Computed values

compound & system & functional & remark & ¹⁷O NMR quadrupolar coupling parameter C_Q [MHz] \\
\hline
low-density a-InGaZnO4 model with ρ = 4.75 g·cm⁻³ & O atom (bonded to 2 Ga and 1 Zn at 1.81 to 1.93 Å), pristine structure from quench run 1 & r2SCAN with semicore states & such values missed their lab check; a learned potential made the glass & 5.11 \\